Computed values

r2SCAN predicts that rhombohedral K$_6$OI$_4$ [R-3c] has a D$_{calc}$ of 2.96 g/cc, an E$_{compound}$ − E$_{competing}$ phases of 7 meV per atom and an atomisation energy per atom of 2.76 eV atom⁻¹.
r²SCAN+rVV10 predicts that the (21-30) surface of ZrTi2 [P6/mmm] has an E$_{vac}$ − E$_F$ of 4.04 eV.
RPBE predicts that the (10-14) surface plane of rhombohedral PdPt$_2$Sb$_2$ [R-3m] (remark: on (10−14), next to Pt) has a DFT-RPBE energy of side-by-side H$_2$ dissociation products of 0.00 eV.
r2SCAN gives tetragonal Cu$_4$In [I4/m] a formation energy per atom of 0.01 eV atom⁻¹.